Relaxed structures from a DFT study of interstitial H in amorphous In-Ga-Mg oxide (In:Ga:Mg = 1:1:1)

They can include metastable forms and reference structures, such as a clean host or a free molecule. Learned potentials proposed many of the starting structures, and made any amorphous part.

A periodic cell (Ga22HIn22Mg22O88, charge +1), relaxed in HSE06:
155
Lattice="12.3626 0 0 0 12.3626 0 0 0 12.3626" pbc="T T T"
Mg 9.304 2.841 0.003
O 11.476 3.96 0.049
O 2.999 11.123 0.081
O 6.613 6.149 0.539
Mg 2.65 2.895 0.579
O 4.681 3.393 0.605
Ga 5.035 5.177 0.579
In 3.076 9.082 0.595
Ga 10.625 5.45 1.011
O 8.948 4.541 1.107
Ga 0.154 8.228 1.075
O 10.886 9.065 1.109
O 0.056 6.398 1.225
O 5.029 8.555 1.21
In 6.84 9.774 1.204
Mg 10.98 11.059 1.244
Mg 4.186 12.053 1.31
O 5.847 0.699 1.393
O 0.59 11.496 1.425
O 8.328 8.272 1.512
O 8.352 11.225 1.572
Mg 12.029 2.859 1.675
Mg 1.917 5.649 1.707
O 3.913 6.106 1.743
O 3.312 1.424 1.849
O 9.929 1.95 1.943
In 7.972 0.959 2.06
Ga 5.112 2.298 2.057
O 1.623 3.731 2.08
Mg 7.895 6.258 2.115
O 1.648 8.924 2.13
O 7 2.723 2.523
O 9.943 6.476 2.625
Ga 9.912 8.301 2.574
Ga 4.827 7.442 2.727
Ga 1.688 10.763 2.711
O 11.312 4.386 2.754
O 3.548 10.97 2.811
Mg 9.349 3.754 2.955
H 1.631 3.975 3.055
O 10.643 11.278 3.164
O 0.1 1.838 3.332
Ga 8.755 10.91 3.34
Ga 11.722 6.174 3.426
O 6.507 7.224 3.441
O 6.473 10.161 3.351
In 2.189 1.924 3.529
O 11.723 8.119 3.547
O 4.663 3.057 3.689
O 1.273 6.213 3.655
O 7.884 4.891 3.786
In 10.659 0.901 3.872
Mg 1.509 8.146 3.915
O 8.478 0.233 4.033
O 3.68 8.059 3.978
O 9.166 9.256 4.023
Ga 6.533 3.481 4.133
Ga 4.947 10.946 4.059
O 0.84 10.522 4.294
Mg 11.278 9.844 4.434
Mg 11.992 3.495 4.453
O 5.506 0.217 4.674
O 1.818 3.698 4.652
Mg 7.315 8.925 4.709
O 10.053 2.768 4.764
Ga 7.011 6.112 4.858
O 2.422 0.491 4.991
Mg 3.785 4.259 5.019
O 11.585 5.325 5.214
O 5.722 4.888 5.254
Mg 7.286 0.199 5.615
O 7.148 2.553 5.641
Ga 0.955 11.876 5.569
O 11.642 0.309 5.712
Ga 3.626 8.561 5.745
O 4.485 10.221 5.717
In 1.317 5.755 5.789
O 1.831 8.226 5.847
O 7.411 7.419 6.023
In 4.188 0.911 6.075
O 7.531 10.419 6.179
Ga 8.956 2.747 6.264
O 3.307 5.709 6.307
O 11.034 9.539 6.301
O 4.213 3.009 6.54
In 10.494 5.906 6.839
O 8.584 4.632 6.947
O 8.585 0.818 6.99
In 6.131 3.871 7.074
O 1.28 10.948 7.098
In 0.411 8.919 7.192
O 0.156 6.756 7.333
O 4.516 8.176 7.321
O 1.218 4.038 7.434
In 9.283 9.614 7.392
In 5.814 10.024 7.396
In 10.61 0.477 7.536
O 5.606 0.379 7.609
O 2.746 1.217 7.732
Ga 2.761 3.104 7.739
O 10.18 2.634 7.752
Ga 4.097 6.439 7.791
O 9.653 7.485 7.814
O 5.763 5.681 8.14
In 7.552 6.93 8.077
Mg 11.994 3.163 8.276
Mg 7.321 0.834 8.522
O 7.533 9.053 8.546
O 12.329 1.196 8.614
O 10.301 11.09 8.592
O 7.008 2.866 8.668
O 10.907 4.984 8.742
Mg 0.748 5.515 8.726
In 1.498 12.078 8.753
In 8.956 3.96 9.047
O 2.736 6.246 9.127
In 4.338 1.037 9.19
O 0.723 9.263 9.218
O 3.817 3.229 9.324
O 5.495 10.492 9.357
O 8.357 5.972 9.738
In 10.445 6.789 9.901
O 0.595 3.577 10.003
O 3.13 11.992 9.966
Ga 7.135 10.094 10.096
O 7.821 11.893 10.093
In 11.441 10.298 10.212
In 1.87 7.873 10.252
Mg 3.261 4.798 10.402
O 0.248 6.366 10.447
O 10.183 8.741 10.407
In 6.039 3.531 10.466
O 5.626 1.495 10.732
In 12.226 1.704 10.711
O 0.466 11.873 10.685
O 10.192 1.732 10.832
Mg 4.192 10.58 10.772
O 8.07 3.683 10.992
O 5.023 5.295 11.049
Ga 9.253 0.163 11.145
O 3.836 8.523 11.055
Ga 0.44 4.775 11.43
O 7.259 8.895 11.484
Mg 8.183 5.488 11.767
Mg 5.659 7.652 11.759
O 10.366 11.279 11.783
Ga 6.414 0.378 11.937
O 9.89 6.515 11.97
O 1.197 8.695 12.005
O 2.184 4.745 12.06
Mg 9.295 8.464 12.126
O 5.691 11.065 12.146
O 8.082 1.092 12.29
O 1.193 1.601 12.319
Ga 1.444 12.09 12.26

A periodic cell (Ga22HIn22Mg22O88, charge +1), relaxed in r2SCAN:
155
Lattice="12.3626 0 0 0 12.3626 0 0 0 12.3626" pbc="T T T"
Mg 9.311 2.805 0.039
O 11.516 3.958 0.091
O 4.858 3.388 0.402
Mg 2.689 2.87 0.479
Ga 5.063 5.222 0.603
O 6.673 6.1 0.646
In 3.082 9.13 0.559
Ga 10.645 5.433 1.029
O 8.994 4.515 1.149
Ga 0.181 8.2 1.081
O 4.997 8.46 1.188
O 10.908 9.045 1.191
In 6.803 9.718 1.19
Mg 4.251 12.056 1.224
O 5.919 0.705 1.291
O 0.102 6.37 1.312
Mg 11.01 11.056 1.29
O 0.619 11.501 1.431
O 8.294 8.229 1.502
Mg 1.978 5.474 1.602
O 8.377 11.149 1.593
O 3.433 1.441 1.743
Mg 12.162 2.913 1.726
O 3.936 5.985 1.879
O 9.929 1.91 1.974
Ga 5.189 2.316 1.959
O 1.697 3.612 2.018
In 7.976 0.893 2.05
O 1.679 8.902 2.124
Mg 7.896 6.206 2.182
O 7.057 2.696 2.542
Ga 9.832 8.299 2.541
O 9.936 6.495 2.672
Ga 4.843 7.403 2.747
Ga 1.725 10.769 2.708
O 3.59 10.938 2.72
O 11.32 4.387 2.829
Mg 9.327 3.678 2.969
O 10.669 11.249 3.205
O 6.462 10.107 3.334
O 0.094 1.876 3.415
In 2.222 2.088 3.378
Ga 8.78 10.888 3.378
Ga 11.657 6.151 3.473
O 6.515 7.209 3.506
O 4.691 3.184 3.554
O 1.418 5.997 3.722
O 11.911 7.999 3.667
O 7.904 4.869 3.815
H 1.634 5.044 3.816
In 10.654 0.9 3.887
Mg 1.585 8.089 3.889
O 3.667 8.036 3.996
O 9.193 9.21 4.035
Ga 4.961 10.95 4.003
O 8.485 0.21 4.064
Ga 6.54 3.473 4.141
O 0.873 10.521 4.287
Mg 11.332 9.774 4.412
Mg 11.928 3.478 4.549
O 5.535 0.233 4.579
Mg 7.305 8.895 4.709
O 2.417 0.556 4.836
O 10.005 2.78 4.806
Mg 3.895 4.371 4.947
Ga 7.075 6.088 4.929
O 1.923 3.547 4.971
O 5.76 4.893 5.316
O 11.655 5.389 5.276
Ga 0.96 11.951 5.497
Mg 7.269 0.233 5.647
O 11.648 0.363 5.741
O 7.104 2.535 5.668
Ga 3.606 8.618 5.743
O 4.421 10.297 5.686
O 1.796 8.184 5.86
In 4.171 0.85 5.991
In 1.258 5.982 6.054
O 7.463 7.432 6.05
O 7.502 10.424 6.139
Ga 8.886 2.776 6.303
O 3.279 5.712 6.298
O 11.008 9.573 6.279
O 4.183 2.997 6.445
Ga 2.31 3.026 6.786
O 8.57 4.706 6.93
In 10.435 5.91 6.876
O 1.335 10.988 7.013
O 8.499 0.782 7.099
In 6.015 3.848 7.162
In 0.382 9.025 7.209
O 4.484 8.224 7.311
O 0.98 4.135 7.368
In 9.264 9.628 7.4
In 5.792 10.099 7.384
O 0.07 6.876 7.533
O 5.518 0.396 7.564
In 10.54 0.486 7.555
O 2.579 1.341 7.56
O 10.107 2.658 7.756
Ga 4.08 6.475 7.782
O 9.646 7.512 7.87
O 5.729 5.73 8.146
In 7.538 6.926 8.11
Mg 11.886 3.191 8.326
O 7.513 9.052 8.525
O 12.272 1.232 8.599
O 10.331 11.071 8.616
Mg 7.175 0.836 8.674
O 7.042 2.904 8.675
In 1.455 12.123 8.695
O 10.865 4.983 8.792
Mg 0.694 5.481 8.829
In 4.213 1.302 9.077
In 8.891 3.963 9.093
O 2.687 6.269 9.078
O 0.783 9.373 9.214
O 5.519 10.509 9.36
O 4.178 3.324 9.583
O 8.341 5.977 9.795
O 3.14 12.128 9.842
In 10.439 6.801 9.924
O 0.581 3.615 9.996
Ga 7.134 10.023 10.103
In 1.857 7.907 10.24
O 7.862 11.79 10.184
In 11.481 10.291 10.255
Mg 3.366 4.907 10.378
O 10.178 8.759 10.444
O 5.841 1.274 10.477
O 0.24 6.394 10.521
In 6.005 3.422 10.636
In 12.234 1.716 10.708
Mg 4.155 10.677 10.693
O 0.482 11.901 10.657
O 10.19 1.755 10.804
O 3.787 8.607 10.995
Ga 9.32 0.142 11.145
O 8.025 3.67 11.077
O 4.975 5.659 11.146
Ga 0.465 4.774 11.453
O 7.237 8.81 11.475
Mg 5.587 7.564 11.661
Ga 6.512 0.26 11.833
Mg 8.176 5.483 11.823
O 10.444 11.294 11.829
O 2.233 4.768 12.017
O 9.907 6.515 12.013
O 1.132 8.769 11.987
Mg 9.257 8.443 12.125
O 5.666 11.005 12.165
Ga 1.44 12.101 12.245
O 8.143 1.051 12.286
O 1.214 1.6 12.291
O 3.009 11.166 12.359

A periodic cell (Ga22HIn22Mg22O88, charge +1), relaxed in HSE06:
155
Lattice="12.3626 0 0 0 12.3626 0 0 0 12.3626" pbc="T T T"
Mg 9.306 2.805 0.05
O 11.525 3.973 0.112
O 4.865 3.403 0.407
Mg 2.681 2.862 0.482
In 3.088 9.123 0.53
Ga 5.066 5.237 0.595
O 6.681 6.098 0.641
Ga 10.639 5.442 1.027
O 8.997 4.517 1.149
Ga 0.2 8.19 1.111
O 4.989 8.464 1.177
O 10.934 9.045 1.192
In 6.793 9.724 1.187
Mg 4.239 12.07 1.247
O 5.902 0.72 1.298
O 0.101 6.365 1.347
Mg 11.066 11.046 1.266
O 0.654 11.501 1.4
O 8.295 8.251 1.481
Mg 1.978 5.457 1.599
O 8.334 11.17 1.591
O 3.429 1.461 1.774
Mg 12.14 2.954 1.759
O 3.933 5.991 1.865
O 9.909 1.918 1.998
Ga 5.183 2.336 1.966
O 1.679 3.6 2.014
In 7.963 0.903 2.064
O 1.706 8.915 2.127
Mg 7.897 6.209 2.173
Ga 9.831 8.308 2.513
O 7.05 2.692 2.558
O 9.939 6.51 2.659
Ga 4.838 7.404 2.733
Ga 1.735 10.77 2.7
O 11.299 4.399 2.848
O 3.589 10.973 2.752
Mg 9.316 3.687 2.973
O 10.682 11.265 3.171
O 6.441 10.095 3.327
Ga 8.809 10.897 3.343
O 0.08 1.895 3.428
In 2.201 2.095 3.389
Ga 11.663 6.164 3.463
O 6.511 7.209 3.488
O 4.703 3.207 3.563
O 11.936 8.007 3.644
O 1.417 5.983 3.734
O 7.893 4.88 3.812
H 1.629 5.034 3.838
In 10.649 0.909 3.887
Mg 1.604 8.067 3.876
O 3.669 8.005 3.999
O 9.201 9.223 4.004
Ga 4.962 10.941 4.026
O 8.493 0.197 4.062
Ga 6.54 3.486 4.149
O 0.87 10.567 4.275
Mg 11.352 9.781 4.394
O 5.534 0.209 4.635
Mg 11.897 3.497 4.557
Mg 7.316 8.903 4.686
O 10.001 2.779 4.823
O 2.41 0.605 4.887
Ga 7.053 6.101 4.915
O 1.929 3.558 4.966
Mg 3.895 4.38 4.957
O 5.758 4.901 5.328
O 11.65 5.409 5.274
Ga 0.956 11.966 5.505
Mg 7.285 0.197 5.649
O 11.628 0.354 5.737
O 7.106 2.563 5.679
Ga 3.606 8.585 5.74
O 4.458 10.238 5.694
O 1.79 8.193 5.848
In 4.182 0.888 6.014
O 7.444 7.44 6.041
In 1.251 5.985 6.052
O 7.513 10.4 6.153
Ga 8.882 2.778 6.317
O 3.262 5.718 6.305
O 11.012 9.536 6.254
O 4.169 3.021 6.455
Ga 2.295 3.03 6.777
O 8.596 4.714 6.939
In 10.451 5.905 6.884
O 1.305 11.002 7.027
O 8.493 0.784 7.095
In 6.009 3.836 7.164
In 0.379 9.023 7.2
O 4.473 8.191 7.314
O 0.957 4.127 7.358
In 9.269 9.601 7.373
In 5.815 9.982 7.377
In 10.527 0.478 7.546
O 0.081 6.87 7.528
O 5.489 0.506 7.6
O 2.571 1.372 7.588
O 10.086 2.647 7.784
Ga 4.08 6.447 7.794
O 9.644 7.501 7.853
O 5.739 5.72 8.134
In 7.553 6.905 8.095
Mg 11.871 3.183 8.332
O 7.521 9.026 8.526
O 12.248 1.217 8.604
O 10.329 11.046 8.567
Mg 7.161 0.848 8.671
O 7.047 2.922 8.68
In 1.461 12.147 8.688
O 10.86 4.986 8.791
Mg 0.691 5.47 8.823
In 4.198 1.319 9.107
In 8.883 3.979 9.086
O 2.692 6.255 9.091
O 0.749 9.328 9.211
O 5.536 10.521 9.318
O 4.191 3.328 9.629
O 8.352 5.978 9.786
O 3.134 12.13 9.843
In 10.445 6.793 9.927
O 0.554 3.596 9.996
Ga 7.141 10.039 10.088
In 1.855 7.897 10.228
In 11.452 10.293 10.215
O 7.879 11.797 10.182
Mg 3.378 4.913 10.404
O 10.19 8.742 10.44
O 5.842 1.275 10.491
O 0.239 6.373 10.514
In 6.019 3.401 10.645
O 0.478 11.869 10.635
In 12.237 1.697 10.704
Mg 4.178 10.68 10.672
O 10.213 1.732 10.869
O 3.786 8.623 10.965
O 8.028 3.674 11.073
Ga 9.312 0.137 11.182
O 4.965 5.699 11.158
Ga 0.465 4.756 11.444
O 7.229 8.827 11.461
Mg 5.583 7.583 11.647
Mg 8.176 5.483 11.82
O 10.44 11.27 11.822
Ga 6.502 0.272 11.854
O 2.225 4.752 12.018
O 9.902 6.513 12.008
O 1.176 8.687 12.011
Mg 9.24 8.438 12.099
O 1.28 1.572 12.213
O 5.681 11.012 12.158
Ga 1.469 12.082 12.2
O 8.133 1.056 12.303
O 3.035 11.156 12.36

A periodic cell (Ga22HIn22Mg22O88, charge +1), relaxed in r2SCAN:
155
Lattice="12.3626 0 0 0 12.3626 0 0 0 12.3626" pbc="T T T"
Mg 9.307 2.822 0
O 11.522 3.954 0.014
O 2.982 11.149 0.005
Mg 2.701 2.931 0.359
O 4.877 3.41 0.374
In 3.058 9.098 0.527
Ga 5.052 5.248 0.615
O 6.677 6.105 0.65
Ga 10.669 5.426 0.998
Ga 0.16 8.211 1.032
O 9.005 4.508 1.116
O 10.888 9.053 1.142
O 4.969 8.447 1.187
In 6.798 9.693 1.206
Mg 4.265 12.027 1.2
O 5.934 0.682 1.298
O 0.108 6.388 1.267
Mg 11.017 11.055 1.276
O 0.603 11.55 1.398
O 8.318 8.232 1.543
O 3.44 1.441 1.613
Mg 12.203 2.893 1.63
O 8.34 11.163 1.601
Ga 5.198 2.307 1.9
O 1.714 3.613 1.909
Mg 1.941 5.504 1.867
O 3.95 5.963 1.939
O 9.943 1.917 1.955
In 7.987 0.915 2.05
O 1.654 8.939 2.09
Mg 7.913 6.214 2.178
O 7.021 2.705 2.517
O 9.959 6.45 2.647
Ga 9.902 8.271 2.575
O 11.396 4.385 2.729
Ga 1.698 10.79 2.655
Ga 4.828 7.42 2.774
O 3.534 11.085 2.792
Mg 9.421 3.741 2.925
In 2.308 2.148 3.218
O 10.673 11.277 3.183
O 0.172 1.855 3.339
O 6.384 10.085 3.329
Ga 11.752 6.162 3.418
Ga 8.792 10.909 3.369
O 4.634 3.083 3.536
O 6.508 7.176 3.504
O 11.772 8.081 3.577
O 1.336 6.15 3.734
In 10.689 0.943 3.83
O 7.936 4.829 3.826
Mg 1.517 8.147 3.871
O 3.668 8.152 3.983
O 9.177 9.236 4.029
Ga 4.948 10.981 4.03
O 8.502 0.231 4.074
Ga 6.551 3.423 4.136
O 0.849 10.491 4.245
Mg 12.083 3.525 4.442
Mg 11.261 9.792 4.397
O 5.534 0.262 4.641
O 10.117 2.863 4.702
Mg 7.29 8.87 4.674
Mg 3.867 4.319 4.896
Ga 7.081 6.051 4.924
O 2.241 0.609 4.961
O 1.944 3.314 5.012
O 11.601 5.382 5.221
H 1.843 1.431 5.321
O 5.76 4.822 5.264
Ga 0.773 11.791 5.535
Mg 7.332 0.223 5.698
O 11.577 0.366 5.726
O 7.242 2.529 5.678
Ga 3.553 8.73 5.727
O 4.321 10.435 5.734
In 1.263 5.989 5.882
O 1.775 8.238 5.851
O 7.449 7.417 6.022
In 4.196 0.818 6.083
Ga 8.981 3.134 6.109
O 7.428 10.364 6.08
O 3.254 5.6 6.298
O 11.011 9.654 6.273
O 4.228 2.971 6.452
O 8.574 4.851 6.837
In 10.476 6.035 6.825
Ga 2.386 3.123 6.885
O 1.325 10.969 7.043
In 6.021 3.848 7.164
O 4.481 8.236 7.237
In 0.342 8.999 7.227
O 8.422 0.319 7.328
O 0.957 4.155 7.305
O 0.092 6.861 7.442
In 9.239 9.754 7.398
In 5.781 10.117 7.387
In 10.453 0.487 7.571
O 2.588 1.371 7.578
O 9.989 2.649 7.62
O 5.487 0.384 7.653
Ga 4.075 6.486 7.707
O 9.665 7.597 7.856
O 5.731 5.751 8.085
In 7.555 6.969 8.073
Mg 11.822 3.214 8.229
O 12.217 1.267 8.541
O 7.517 9.085 8.522
O 10.415 11.055 8.649
Mg 7.149 0.786 8.749
O 7.043 2.904 8.669
O 10.818 4.986 8.713
In 1.416 12.165 8.688
Mg 0.71 5.488 8.756
O 2.702 6.284 9.027
In 4.197 1.299 9.145
In 8.871 3.975 9.061
O 0.779 9.35 9.212
O 5.502 10.485 9.375
O 4.175 3.333 9.581
O 8.331 5.99 9.749
O 0.548 3.637 9.92
In 10.427 6.812 9.904
O 3.1 12.123 9.858
Ga 7.119 9.995 10.122
In 1.857 7.889 10.217
Mg 3.397 4.957 10.34
In 11.503 10.269 10.287
O 7.819 11.759 10.301
O 0.229 6.397 10.449
O 5.842 1.278 10.512
O 10.174 8.76 10.471
In 6.005 3.431 10.649
O 0.464 11.936 10.63
O 10.154 1.766 10.729
In 12.204 1.764 10.66
Mg 4.132 10.666 10.696
O 8.026 3.693 11.05
O 3.781 8.59 10.979
O 4.998 5.671 11.145
Ga 9.326 0.15 11.153
Ga 0.492 4.79 11.407
O 7.232 8.789 11.496
Mg 5.589 7.564 11.662
Ga 6.54 0.22 11.839
Mg 8.172 5.497 11.81
O 10.466 11.326 11.832
O 2.254 4.792 11.941
O 1.111 8.786 11.944
O 9.905 6.504 11.988
O 1.198 1.636 12.238
Mg 9.273 8.434 12.158
O 5.637 10.988 12.186
Ga 1.441 12.137 12.208
O 8.153 1.079 12.291

A periodic cell (Ga22HIn22Mg22O88, charge +1), relaxed in HSE06:
155
Lattice="12.3626 0 0 0 12.3626 0 0 0 12.3626" pbc="T T T"
Mg 9.301 2.824 0.011
O 11.529 3.969 0.037
O 3.006 11.141 0.001
Mg 2.694 2.925 0.362
O 4.882 3.422 0.382
In 3.069 9.098 0.506
Ga 5.056 5.259 0.609
O 6.683 6.106 0.647
Ga 10.662 5.435 0.999
O 9.008 4.51 1.117
Ga 0.179 8.204 1.058
O 10.91 9.052 1.133
O 4.965 8.454 1.178
In 6.793 9.699 1.202
Mg 4.26 12.038 1.213
O 5.919 0.7 1.298
O 0.102 6.386 1.298
Mg 11.07 11.045 1.252
O 0.639 11.55 1.373
O 8.324 8.255 1.529
O 3.435 1.457 1.646
O 8.301 11.184 1.596
Mg 12.172 2.933 1.664
Ga 5.191 2.323 1.909
O 1.693 3.605 1.904
Mg 1.94 5.494 1.868
O 3.947 5.969 1.925
O 9.922 1.925 1.978
In 7.972 0.924 2.061
O 1.678 8.951 2.092
Mg 7.916 6.229 2.168
O 7.016 2.701 2.531
O 9.959 6.465 2.636
Ga 9.911 8.281 2.555
Ga 1.712 10.793 2.652
O 11.372 4.396 2.753
Ga 4.824 7.421 2.757
O 3.54 11.101 2.809
Mg 9.403 3.748 2.932
O 10.683 11.291 3.148
In 2.277 2.154 3.22
O 6.374 10.081 3.326
Ga 8.816 10.916 3.333
O 0.153 1.87 3.351
Ga 11.753 6.172 3.412
O 4.649 3.105 3.546
O 6.504 7.187 3.487
O 11.786 8.092 3.553
O 1.333 6.141 3.741
In 10.677 0.949 3.829
O 7.92 4.848 3.819
Mg 1.532 8.13 3.857
O 3.665 8.116 3.982
O 9.188 9.25 4.002
Ga 4.948 10.973 4.046
O 8.505 0.217 4.069
Ga 6.547 3.444 4.137
O 0.846 10.529 4.236
Mg 11.278 9.803 4.382
Mg 12.047 3.536 4.456
O 5.53 0.24 4.689
O 10.103 2.861 4.718
Mg 7.305 8.882 4.657
Mg 3.867 4.319 4.91
Ga 7.058 6.071 4.906
O 2.247 0.624 4.987
O 1.951 3.299 5.015
O 11.598 5.399 5.222
H 1.867 1.456 5.329
O 5.754 4.84 5.271
Ga 0.774 11.811 5.538
Mg 7.343 0.184 5.697
O 11.552 0.346 5.717
O 7.234 2.565 5.681
Ga 3.559 8.693 5.719
O 4.369 10.367 5.738
O 1.773 8.244 5.838
In 1.255 5.994 5.879
O 7.433 7.424 6.016
In 4.215 0.869 6.104
Ga 8.974 3.127 6.13
O 7.454 10.342 6.104
O 3.23 5.59 6.311
O 11.015 9.602 6.252
O 4.221 2.999 6.469
In 10.493 6.02 6.839
Ga 2.375 3.136 6.887
O 8.597 4.854 6.851
O 1.291 10.984 7.055
In 6.029 3.843 7.157
O 4.471 8.195 7.237
In 0.346 8.995 7.216
O 8.411 0.374 7.315
O 0.937 4.148 7.303
O 0.104 6.855 7.436
In 9.248 9.698 7.374
In 5.802 10.003 7.378
In 10.437 0.482 7.559
O 2.585 1.399 7.593
O 9.984 2.651 7.642
O 5.463 0.486 7.686
Ga 4.072 6.454 7.72
O 9.662 7.575 7.845
O 5.738 5.738 8.076
In 7.566 6.942 8.06
Mg 11.814 3.207 8.243
O 12.195 1.25 8.544
O 7.521 9.051 8.527
O 10.39 11.031 8.595
Mg 7.137 0.805 8.741
O 7.045 2.931 8.675
O 10.814 4.989 8.722
In 1.425 12.188 8.68
Mg 0.709 5.482 8.753
O 2.706 6.271 9.043
In 8.865 3.991 9.058
In 4.187 1.316 9.174
O 0.743 9.305 9.208
O 5.519 10.492 9.335
O 4.178 3.333 9.634
O 8.339 5.989 9.744
O 0.525 3.618 9.925
In 10.43 6.803 9.912
O 3.097 12.125 9.854
Ga 7.125 10.007 10.109
In 1.855 7.88 10.21
In 11.468 10.277 10.238
O 7.829 11.765 10.304
Mg 3.404 4.96 10.369
O 0.229 6.38 10.445
O 5.846 1.282 10.523
O 10.184 8.744 10.464
O 0.461 11.902 10.606
In 12.209 1.743 10.657
In 6.016 3.416 10.656
Mg 4.154 10.668 10.675
O 10.178 1.746 10.792
O 8.028 3.697 11.048
O 3.781 8.605 10.955
Ga 9.318 0.146 11.192
O 4.992 5.7 11.156
Ga 0.49 4.774 11.401
O 7.225 8.806 11.488
Mg 5.588 7.58 11.654
Ga 6.536 0.229 11.85
Mg 8.171 5.497 11.81
O 10.463 11.302 11.823
O 2.244 4.777 11.944
O 9.9 6.504 11.985
O 1.157 8.712 11.968
Mg 9.272 8.436 12.144
O 1.26 1.607 12.164
O 5.647 10.997 12.183
Ga 1.466 12.116 12.166
O 8.145 1.084 12.308

A periodic cell (Ga22HIn22Mg22O88, charge -1), relaxed in r2SCAN:
155
Lattice="12.3626 0 0 0 12.3626 0 0 0 12.3626" pbc="T T T"
O 4.95 3.47 0.344
Mg 2.725 2.998 0.41
Ga 5.052 5.353 0.62
O 6.742 5.994 0.715
In 3.075 9.368 0.72
Ga 0.173 8.091 0.81
Ga 10.683 5.391 1.012
O 0.122 6.25 0.952
O 9.036 4.472 1.136
Mg 4.337 12.138 1.102
O 5.976 0.794 1.158
O 4.973 8.438 1.199
O 10.928 8.965 1.162
In 6.8 9.639 1.212
Mg 11.255 10.936 1.291
O 0.793 11.525 1.473
O 3.493 1.521 1.639
Mg 12.291 2.956 1.617
O 8.339 8.214 1.59
O 8.255 11.171 1.564
O 1.724 8.334 1.838
O 9.934 1.908 1.945
Ga 5.232 2.367 1.93
O 1.773 3.722 1.946
In 8.006 0.924 1.987
Mg 1.95 5.662 1.951
O 3.981 5.932 2.031
Mg 7.905 6.181 2.252
O 3.656 10.877 2.511
O 7.034 2.672 2.58
Ga 9.946 8.277 2.638
O 11.409 4.419 2.729
O 9.959 6.443 2.678
Ga 4.808 7.429 2.812
Mg 9.412 3.703 2.934
Ga 1.881 11.357 2.952
O 10.713 11.266 3.112
O 0.165 1.914 3.304
In 2.32 2.243 3.305
O 6.384 9.955 3.308
Ga 8.836 10.896 3.282
Ga 11.671 6.174 3.547
O 4.689 3.071 3.638
O 6.46 7.081 3.593
O 1.232 6.216 3.739
O 11.686 8.108 3.68
In 10.721 0.937 3.795
Mg 1.426 8.282 3.782
O 7.918 4.764 3.902
Ga 4.969 10.893 3.922
O 8.551 0.194 4.021
O 3.663 8.29 3.955
O 9.161 9.272 4.039
O 2.36 0.304 4.218
O 0.937 10.442 4.219
Ga 6.583 3.297 4.266
Mg 12.077 3.527 4.447
O 5.564 0.207 4.464
Mg 11.329 9.916 4.458
O 10.145 2.846 4.694
Mg 7.3 8.828 4.701
O 1.984 3.436 5.031
Ga 7.051 5.953 5.029
Mg 3.911 4.22 5.094
O 11.573 5.344 5.261
O 5.834 4.644 5.515
Ga 1.052 12.044 5.546
Mg 7.35 0.166 5.615
O 4.182 10.576 5.637
O 11.656 0.322 5.653
O 7.362 2.305 5.658
Ga 3.424 8.85 5.691
O 1.71 8.209 5.798
In 4.141 0.657 5.865
In 1.315 5.936 5.86
O 7.507 7.365 6.035
O 7.242 10.371 6.017
Ga 8.987 3.099 6.1
O 3.342 5.716 6.273
O 10.893 9.71 6.313
O 4.142 2.777 6.641
O 2.187 0.906 6.7
O 8.636 4.805 6.841
Ga 2.185 2.801 6.889
In 10.484 6.036 6.861
O 1.253 10.855 6.931
O 4.396 8.411 7.201
In 0.257 8.968 7.174
O 0.928 4.117 7.274
O 8.547 12.336 7.299
O 0.12 6.825 7.429
In 5.673 10.251 7.373
O 5.483 0.306 7.532
In 10.604 0.473 7.535
In 5.781 3.908 7.53
In 9.198 10.062 7.453
O 10.004 2.557 7.603
Ga 4.06 6.651 7.692
O 9.728 7.598 7.92
O 5.719 5.952 8.124
In 7.617 7.061 8.099
Mg 11.798 3.242 8.246
O 12.359 1.299 8.487
O 7.598 9.17 8.495
Mg 7.191 0.699 8.634
H 2.526 2.382 8.647
O 7.15 2.783 8.619
In 1.375 11.985 8.62
O 10.791 4.968 8.736
Mg 0.778 5.48 8.763
O 10.559 11.158 8.804
In 4.171 1.443 8.965
In 8.871 3.992 9.014
O 2.729 6.379 9.033
O 0.827 9.42 9.12
O 5.52 10.387 9.406
O 4.607 3.545 9.486
O 3.201 12.096 9.5
O 8.303 5.98 9.75
O 0.49 3.717 9.931
In 10.421 6.834 9.91
Ga 7.165 9.963 10.12
Mg 3.523 5.038 10.311
In 1.836 7.995 10.254
O 7.877 11.728 10.278
O 5.773 1.153 10.442
O 0.258 6.458 10.427
In 11.629 10.199 10.428
O 10.151 8.787 10.514
In 12.314 1.802 10.617
Mg 4.11 10.76 10.635
O 0.555 12.001 10.639
O 10.261 1.721 10.703
In 6.179 3.183 10.82
O 8.143 3.67 11.046
Ga 9.444 0.106 11.113
O 3.635 8.783 11.098
O 4.828 5.999 11.28
Ga 0.494 4.864 11.467
O 7.221 8.765 11.501
Mg 5.405 7.791 11.635
Ga 6.621 0.15 11.771
O 2.296 4.7 11.812
Mg 8.178 5.483 11.833
O 0.8 9.095 11.776
O 10.571 11.337 11.919
O 9.905 6.477 11.986
O 8.213 1.066 12.202
Mg 9.285 8.394 12.204
O 5.661 10.974 12.185
O 3.042 11.341 12.237
O 1.194 1.706 12.312
Mg 9.479 2.812 12.343
Ga 1.452 12.223 12.252
O 11.507 3.893 12.36
